Computed values

When Hf2Sn (I4/mmm) is calculated with r2SCAN+rVV10, the near-Fermi-level density of states (DOS, window half-width ≈ 0.2 eV) is 0.465 states/eV per atom and the avg. Fermi velocity vF is 3.519 10⁵ m/s.
We ran r2SCAN on Ti6TaMoCu4 (I4/mmm) and found that its enthalpy of formation is -0.03 eV/atom.
When the (11-20) surface of AgCuF6 (R-3) (5.2-Å-thick slab) is calculated with HISS, the calculated energy gap is 2.89 eV.
We ran r2SCAN+D3(BJ) on the (110) surface of Mg4La2PtAg (Amm2) (3.9-Å-thick slab) and found that its E_vac − EF is 2.86 eV.
When Ag substituting for Zn (site 7 of 7) in HgZn7S7Te (Pm) (1 in 14) is calculated with LDA (remark: doubtful: it includes the strain energy of another functional's geometry), the substitutional energy is 1.52 eV.
We ran PET-MAD-S 1.6 (machine-learned potential) on tin-site lead (Pb_Sn) in PdAu6Sn (P-6m2) (1 of 6 replaced) and found that its substitutional energy is 0.36 eV.
We ran r2SCAN on the (10-11) surface of hexagonal Y2O3 (P-3m1) (11.1-Å-thick slab) and found that its IP is 1.90 eV.
When aluminum-site indium (In_Al) (next to 1 N) in Al6C3N2 (R-3m) (16.7% In doping) is calculated with HISS, the calculated maximum bandgap in the neighbourhood of the Fermi energy is 1.037 eV and the calculated occupied-unoccupied gap is 1.037 eV.
We ran HSE06 on silicon-site antimony (Sb_Si) in Co7Si (Fm-3m) (1 of 4 replaced) and found that its near-Fermi-level density of states (DOS, window half-width ≈ 0.4 eV) is 0.236 states/eV per atom, its spin polarization ratio near the Fermi energy is 22.22 % and its maximum site-projected spin moment is 1.752 Bohr magnetons.
When Cu2MoCl6 (R-3) is calculated with PBEsol+SOC, the net spin moment is 0.22 μ_B/atom.
We ran HSE06 on Mg3Rh3Ge (R-3m) and found that its near-Fermi-level density of states (DOS, window half-width ≈ 0.4 eV) is 0.148 states/eV per atom.
We ran r2SCAN+rVV10 on Re substituting for Hf in HfGeO4 (I41/a) (1 in 10) and found that its calculated occupied-unoccupied gap is 1.439 eV.
When SrCa2WN4 (Pmn21) is calculated with revM06, the calculated maximum bandgap in the neighbourhood of the Fermi energy is 5.097 eV and the calculated occupied-unoccupied gap is 5.097 eV.
When Sb substituting for Ca in cubic CaSiO3 perovskite (Pm-3m) (1 in 8) is calculated with HSE06 (remark: doubtful: the cell's symmetry or starting geometry may have kept it from a lower structure), the calculated maximum bandgap in the neighbourhood of the Fermi energy is 4.840 eV and the calculated occupied-unoccupied gap is 0.475 eV.
We ran PBEsol on Hf2Zr5TiC4N4 (C2/m) and found that its compression modulus is 255 GPa.
When gold-site gallium (Ga_Au) (next to 10 Au and 2 Sc) in ScAu5 (P-62m) (1 of 30 replaced) is calculated with HSE06, the near-Fermi-level density of states (DOS, window half-width ≈ 0.4 eV) is 0.395 states/eV per atom.
We ran TASK on Cs3RbTl2Cl10 (Pmm2) (remark: doubtful) and found that its direction-averaged hole mass mh (harmonic mean) is 2.651 m₀.
When Pd4Te (Fdd2) is calculated with HSE06 (remark: doubtful: it includes the strain energy of another functional's geometry), the enthalpy of formation is -0.36 eV/atom.
We ran LDA on P (P-3m1) and found that its near-Fermi-level density of states (DOS, window half-width ≈ 0.2 eV) is 0.202 states/eV per atom and its avg. Fermi velocity vF is 7.950 10⁵ m/s.
When a neutral Al-on-Mo antisite in MoAl2 (Cmcm) (36-atom cell) is calculated with r2SCAN, the near-Fermi-level density of states (DOS, window half-width ≈ 0.4 eV) is 0.213 states/eV per atom.
When Fe substituting for Cr in Zr2CrZn (P4/mmm) (1 in 8) is calculated with PBEsol, the substitutional energy is -0.86 eV.
When aluminum-site zinc (Zn_Al) (site 2 of 2) in InAlSb2 (R3m) (1 of 8 replaced) is calculated with PBEsol, the substitutional energy is 0.41 eV.
We ran r2SCAN+rVV10 on Pt6Ni5P (Immm) (remark: doubtful: it includes the strain energy of another functional's geometry) and found that its enthalpy of formation is -0.13 eV/atom.
When MgTi2C (R-3m) is calculated with HSE06, the near-Fermi-level density of states (DOS, window half-width ≈ 0.4 eV) is 0.380 states/eV per atom.